DFT results

crystal & symmetry & case & theory & remark & result \\
\hline
amorphous In-Ga-Zn oxide (In:Ga:Zn = 1:1:2) & - & O atom (neighbours Ga at 1.86 Å (which has 4 O), Zn at 1.93 Å (4 O), In at 2.08 Å (4 O); 2.6 Å from the defect) at interstitial H (charge -1; as H on metal; nearest metals Zn at 1.7 Å, In at 1.9 Å, Ga at 2.9 Å, Zn at 3.4 Å and Zn at 3.5 Å) & HSE06 ΔSCF on r²SCAN geometries & not checked against measurements; a learned potential made the glass; usually not the lowest form at this charge; without the cell's charged background, about 0.2 eV higher per unit of positive charge & O 1s core-level binding energy shift relative to the O average in the defect-free film -0.01 eV \\
a-Al2O3/a-In3GaZn2O8 stack & - & Zn atom (bonded to 3 O at 1.86 to 2.05 Å; 2.5 Å from the defect's centre; 1.9 Å into the amorphous In3GaZn2O8 from the interface) at an O vacancy with added F (charge +1; 2.6 Å into the amorphous In3GaZn2O8 from the interface) in a stack & HSE06 ΔSCF & atoms' shifts narrowly missed their lab check; one small model of the interface & ΔBE(Zn 2p) vs. the interior mean of defect-free amorphous In3GaZn2O8 0.80 eV \\
low-density SiO2 glass & - & one Ne atom, at one cell's lowest site, centred 3.07 Å from the nearest atom of the undisturbed glass, closest contact Ne to O 3.08 Å, at rest & r²SCAN+rVV10 & the glass is a bond-switching model & rigid-host harmonic ω_max of the guest 70 cm^-1; guest harm. vib. freq. (2nd highest, glass fixed) 40 cm^-1 \\
gaseous TiCl3(acac)⁻ & - & doublet, anion of: (acetylacetonato)trichlorotitanium & ωB97X-D3(BJ) & - & smallest Cl–Ti–O bond angle 86 degrees; θ_max(Cl–Ti–O) 174 degrees; O-Ti-O bond angle 82 degrees \\
Al-terminated RuAl(100) with one Al atom in the surface plane replaced by Pt & - & - & rev-vdW-DF2 & - & signed vertical distance of Pt above the clean slab's top atoms 0.35 Å; off-site displacement of Pt 0.35 Å; minimum Pt–Ru interatomic distance 2.69 Å; minimum Pt–Al interatomic distance 2.86 Å; Bader charge of the platinum atom -0.93 e; maximum relaxation distance of any host atom 0.16 Å \\
C & Fd-3m & Au on C's site, neutral, 3 unpaired electrons, 1e20 defects/cm³ & HSE06 (partly with r²SCAN force constants) + T-matrix and Boltzmann transport & the same calculation in r2SCAN missed its lab check; leaves out scattering by the defect's spin or reorientation; from a small supercell, whose images affect the defect strongly & lattice thermal conductivity κL at 200 K 524 W m-1 K-1; lattice thermal conductivity κL at 400 K 485 W m-1 K-1; lattice thermal conductivity κL at 600 K 443 W m-1 K-1 \\
HBr adsorbed on Si(100)-(2×1), with one OH and one H on each dimer, and every OH on the same side of the row & - & coverage 0.85 per nm², reacted: split into Br (unbound) and H (on O), 1 Br-H bond opened & r²SCAN+rVV10 & not checked against measurements; other products may be lower & reactive adsorption energy from the gas (negative if exothermic) -0.53 eV \\
gas-phase dissociative ionization e⁻ + MgHEt → MgH⁺ + C2H5 + 2 e⁻ & - & - & ωB97M-V//ωB97X-D3(BJ) & not checked against measurements & thermodynamic energy threshold E_thr at 0 K 9.33 eV \\